DFT results

compound	symmetry	system	theory	remark	result
BiGaO3	P31	(01-12) surface, another cut	r²SCAN	may be polar	surface energy 1.40 J/m²
Bi2GeSe5	P2_1/c	-	r²SCAN	-	net magnetic moment 0.00 μB per atom
In2VAsSe6	P-1	-	r2SCAN+rVV10	the magnetic order is undecided	largest atomic moment 1.90 μB; magnetisation 0.10 T; size of the spin polarisation at Fermi level 100 %; lead of parallel spins over the best other order 0.0 meV per magnetic atom
lithium niobium oxide (Li7Nb12O24)	P-1	(001)-oriented surface	r²SCAN	-	work function 3.36 eV
Ni2InGaO5	Pbam	-	r2SCAN+U	-	density 7.00 g/cm³; energy above competing phases 89 meV/atom
Y2MgCo5Ni4	R3m	-	r²SCAN	the magnetic order is undecided	largest atomic moment 1.88 μB; magnetisation 0.61 T; size of the spin polarisation at Fermi level 57 %; lead of parallel spins over the best other order 1 meV per magnetic atom
Mg-W-Ag compound Mg3W5Ag2	P4/nmm	-	r²SCAN	-	density 11.65 g/cm³; energy above competing phases 33 meV/atom
Li-Hg-Pb compound LiHgPb2	P-3m1	-	r²SCAN	-	density 9.92 g/cm³; energy above competing phases 122 meV/atom; cohesive energy 1.99 eV/atom; states at Fermi level 0.40 per eV per atom
Fe-Ni compound FeNi7	P-6m2	(10-10)-oriented surface	r²SCAN	-	surface energy 2.23 J/m²
SrMn(CO3)2	P21/m	-	r2SCAN+U	-	density 3.79 g/cm³; energy above competing phases 45 meV/atom
YFeSi	P4/nmm	-	r²SCAN	-	computed band gap 0.00 eV
Zr-Nb-Mn compound Zr2Nb2Mn3	P6/mmm	-	r²SCAN	-	largest atomic moment 3.33 μB; magnetisation 0.24 T; size of the spin polarisation at Fermi level 0.00 %; lead of parallel spins over the best other order -153 meV per magnetic atom